{"formula": "Ti-substituted ZrO2 with the tetragonal P42/nmc structure and an Ti cation fraction of 12.5%", "case": "clamped to the polar phase's (001) plane at 0% biaxial strain, in its own lowest orientation, one quasi-random Zr28Ti4O64 cell", "xc": "r2SCAN+rVV10", "remark": "not checked against measurements; the tetragonal cell is distorted, and is tetragonal only on average", "mean optical permittivity": 5.20}
{"formula": "gas-phase dissociative electron attachment e⁻ + AlMeBr → AlMe + Br⁻", "xc": "CCSD(T)//ωB97X-D3(BJ)", "remark": "not checked against measurements", "thermochemical threshold energy at 0 K [eV]": -0.40}
{"formula": "low quartz (silicon dioxide)", "case": "selenium substitutional on oxygen, charge -1, spin 1/2, about C1 symmetry, nucleus: O with 2 Si at 1.60 to 1.69 Å, 1.69 Å from the atom with the most spin", "xc": "PBEsol on HSE06 geometries", "remark": "this charge is never the stable one", "isotropic ¹⁷O hyperfine coupling a [MHz]": -99.9, "axial ¹⁷O hyperfine coupling b (A∥ = a + 2b) [MHz]": -15.9, "quadrupole coupling eQVzz/h of ¹⁷O [MHz]": -3.93, "net spin on the atom (in its Voronoi cell) [electrons]": 0.113}
{"formula": "aqueous-phase scission of the gallium–phosphorus bond in Ga(OH)2(H2O)-PH2 (a molecular model for GaP) by the OH⁻ ion", "case": "4 further explicit waters, etchant at 1 mol/L, an alternative to the lowest path found, hydrolysis", "xc": "PBE0-D3(BJ)/SMD//B3LYP-D4", "remark": "this method missed its lab check; the metal has fewer neighbors than in many solids, so may react far more easily than its film; the metal may hold too few waters; ωB97M-V's barriers on metals are below measured ones", "Gibbs energy barrier at 25 °C (largest rise from the reactants or any minimum reached first) [kJ/mol]": 100.6}
{"formula": "otherwise H-terminated Si(001)-(2×1) with rebonded SB steps", "case": "reaction CH3* + H* → CH4(g) (recombinative desorption) at two neighbouring rebonded atoms at a step's foot (Si-CH3 and Si-H), 4.73 nm² cell", "xc": "HSE06-D3(BJ)//r2SCAN+rVV10 with a CCSD(T) cluster correction", "remark": "r2SCAN+rVV10 missed its lab check on barriers; a state with two lone dangling bonds may have a lower, spin-polarized form", "activation barrier [eV]": 3.37}
{"formula": "the gas-phase dissociative ionization e⁻ + ZnMe(NCO) → Zn(NCO) + CH3⁺ + 2 e⁻", "xc": "B2GP-PLYP-D3(BJ)//ωB97X-D3(BJ)", "remark": "not checked against measurements", "thermochemical threshold energy at 0 K [eV]": 13.03}
{"formula": "Pca2₁ ZrO2 with 6.25% La on cation sites, compensated by vacancies on 1.56% of O sites", "case": "(001) film at 0% biaxial strain, one quasi-random Zr30La2O63 cell, single domain, axis 1 the long one and 3 along the polarization as counted from fluorite", "xc": "DFT (LDA)", "remark": "not checked against measurements", "elastic constant C11 [GPa]": 366, "elastic constant C22 [GPa]": 361, "elastic constant C33 [GPa]": 353, "elastic constant C23 [GPa]": 128, "elastic constant C13 [GPa]": 125, "elastic constant C12 [GPa]": 152}
{"formula": "gas-phase reaction Fe(CO)4(thf) → Fe(CO)4 + THF", "case": "thf: tetrahydrofuran", "xc": "a collision-limit estimate on PBE0-D3(BJ)", "remark": "not checked against measurements; a ground state's spin is unsure; at the collision or kT/h limit", "log10 of an upper bound on the high-pressure rate constant in s⁻¹ (200 °C)": 13.0, "log10 of an upper bound on the high-pressure rate constant in s⁻¹ (300 °C)": 13.1, "log10 of an upper bound on the high-pressure rate constant in s⁻¹ (400 °C)": 13.1}
{"formula": "wurtzite GaN", "sg": "P63mc", "case": "interstitial O, charge -1, spin 1/2, about Cs symmetry, nucleus: Ga with 4 N at 1.83 to 1.97 Å, 1.83 Å from the atom with the most spin", "xc": "r2SCAN on HSE06 geometries", "remark": "this charge is never the stable one; the sign means little, as η is near 1", "quadrupole coupling eQVzz/h of ⁶⁹Ga [MHz]": -23.0}
{"formula": "CsCl-type RuAl(110)/7.9 B atoms per nm²/CsCl-type RuAl(110) junction", "case": "listed from the bottom up, close-packed rows parallel", "xc": "RPBE", "remark": "the same calculation in r2SCAN missed its lab check; an idealized interface", "work of separation (at the weakest cut) [J/m²]": 3.85}
{"formula": "trisilylamine adsorbed on bare Cu2O(111)", "case": "coverage 0.81 per nm², intact", "xc": "r2SCAN+rVV10", "remark": "partly dissociated, with a bond stretched by over 18%; the surface is metastable, as it has a lower form; at best metastable, as a reacted form is lower in r2SCAN+rVV10", "deformation energy of the surface [eV]": 1.75, "deformation energy of the adsorbate [eV]": 2.76, "interaction energy of the deformed adsorbate and surface [eV]": -6.16, "nonlocal dispersion term of the adsorption energy [eV]": -0.47}
{"formula": "Mo(110) surface with a 1/2 ML (2×1) oxygen overlayer in threefold sites", "case": "C atom (bonded to 3 H and N; one of 8 alike) of intact adsorbed Zr(NMe2)4, coverage 0.89 per nm²", "xc": "PBEsol ΔSCF on r2SCAN+rVV10 geometries", "remark": "its lab check passed, but had no case like this; partly dissociated, with a bond stretched by over 18%", "core-level C 1s binding energy (from the Fermi level, calibrated to one measured line) [eV]": 285.20}